{"compound": "SrO (strontia)", "space_group": "P63/mmc", "system": "(10-11)-oriented surface, 9.0 Å film", "method": "HSE06", "theoretical energy band gap [eV]": 2.93, "observed": "bulk SrO (Fm-3m): band gap 5.8 eV"}
{"compound": "ordered Mg0.5Cd0.5S0.5Te0.25Se0.25", "space_group": "Pm", "method": "PBEsol", "remark": "doubtful", "static dielectric constant κ": 8.9}
{"compound": "Zn2OSe", "space_group": "I-42d", "system": "(110) surface, 7.2 Å film", "method": "SG4", "electron affinity (EA) [eV]": 4.17}
{"compound": "Mo2Ge3", "space_group": "C2/m", "method": "r2SCAN", "DOS within ~0.4 eV of EF [states/eV per atom]": 0.521}
{"compound": "Cu2ZnGeSTe3", "space_group": "Cm", "method": "r2SCAN+D3(BJ)-ATM", "DOS within ~0.4 eV of EF [states/eV per atom]": 0.109}
{"compound": "V3W5(110)", "space_group": "P4/mmm", "system": "4.4 Å film", "method": "PBEsol", "DOS within ~0.2 eV of EF [states/eV per atom]": 1.406}
{"compound": "Y3In3Ga2N8", "space_group": "Pm", "system": "neutral vacant indium site (VIn) (site 3 of 3), 32-atom cell, from the pure elements", "method": "r2SCAN+D3(BJ)", "E_f [eV]": 6.35}
{"compound": "NbIrCo4", "space_group": "F-43m", "method": "r2SCAN", "a [Å]": 6.673}